Computed values

| Compound | System | Method | Remark | Result |
|---|---|---|---|---|
| Cl-terminated Si(001)-(2×1) | reaction GeH4(g) + Cl* → GeH3* + HCl(g) (exchange with a surface group; the two bonds swap partners) at a surface Si atom, periodic surface cell, 2.36 nm² | r2SCAN+rVV10 | - | length of the new Ge-Si bond in the product 2.39 Å |
| hydrogen-covered Si(001)-(2×1) surface, apart from the reaction site, with one antimony atom directly underneath that site | reaction Ge2H6(g) → GeH3* + GeH3* (dissociative adsorption) at the two atoms of one dimer (bare Si and bare Si), periodic surface cell, 2.36 nm² | r2SCAN+rVV10 | - | length of the new Ge-Si bond in the product (shorter of two) 2.37 Å; length of the new Ge-Si bond in the product (longer of two) 2.38 Å |
| clean Si(001)-2×1 having a lone carbon atom in the subsurface position just under the site | reaction GeH4(g) → GeH3* + H* (dissociative adsorption) at the two atoms of one dimer (bare Si and bare Si), periodic surface cell, 2.36 nm² | r2SCAN+rVV10 | - | length of the new Ge-Si bond in the product 2.38 Å; length of the new H-Si bond in the product 1.49 Å |
| H-terminated Si0.5Ge0.5(100)-(2×1) (one H per dimer atom) | reaction Si-H* + Ge2H6 → Si-GeH2(GeH3)* + H2, simulation cell cross-section 1.22 nm² | r2SCAN+rVV10 | one random arrangement of the alloy | length of the new Ge-Si bond in the product 2.38 Å |